{"compound": "tetragonal zircon BiVO4", "space_group": "I41/amd", "system": "-0.8% uniaxial strain along [100]", "method": "PBE0", "frequency of the lowest Γ-point optical mode (negative values denote imaginary frequencies) [cm-1]": 55.93}
{"compound": "tetragonal AgMg2GaO4", "space_group": "I-42m, tetragonal", "system": "+2.25% shear strain between [001] and [100]", "method": "DFT-PBEsol", "frequency of the lowest Γ-point optical mode (negative values denote imaginary frequencies) [cm-1]": 81.40}